When ZrPdAl in P6_3/mmc is calculated with DFT-PBEsol, the E_f is -0.69 eV atom⁻¹. We ran PET-OMat-S (machine-learned potential) on ZrTi7N4 in Imm2 and found that its E_f is -1.33 eV atom⁻¹. We ran DFT-HSE06 on CaLiIn5 in P4/mmm (remark: doubtful: it includes the strain energy of another functional's geometry) and found that its E_f is -0.26 eV atom⁻¹. When Cs2AcLaTeS3 in Pm is calculated with DFT-PBEsol, the E_f is -1.78 eV atom⁻¹. When CsRb2RhF6 in R-3 is calculated with DFT-PBEsol, the E_f is -2.35 eV atom⁻¹. When Ca4Zn3HgAs4 in P1 is calculated with SOGGA11, the E_f is -0.84 eV atom⁻¹. When Hf4RuCo in I422 is calculated with r2SCAN+rVV10, the E_f is -0.31 eV atom⁻¹. When In4AlP2N3 in Imm2 is calculated with DFT-PBEsol, the E_f is -0.12 eV atom⁻¹. When YIn3Sc4Te4 in I4mm is calculated with r2SCAN+rVV10 (remark: doubtful: it includes the strain energy of another functional's geometry), the E_f is -0.57 eV atom⁻¹. When TaCuZn2 in P4/mmm is calculated with DFT-HSE06, the E_f is -0.07 eV atom⁻¹. When InB3P3Sb in R3m is calculated with DFT-HSE06, the E_f is 0.11 eV atom⁻¹. When Sn3Te2Se in R32 is calculated with DFT-HSE06, the E_f is -0.15 eV atom⁻¹. When LuTaN2O in Pmc21 is calculated with MACE-MPA-0 (machine-learned potential), the E_f is -2.02 eV atom⁻¹. When HfMn4Zn in F-43m is calculated with DFT-PBEsol, the E_f is -0.10 eV atom⁻¹. When rock-salt BaSe is calculated with DFT-PBEsol, the E_f is -2.07 eV atom⁻¹. As measured, it has a formation enthalpy of -89 kcal/mol (298.15 K). We ran DFT-r2SCAN on AgNiP in F-43m and found that its E_f is 0.09 eV atom⁻¹.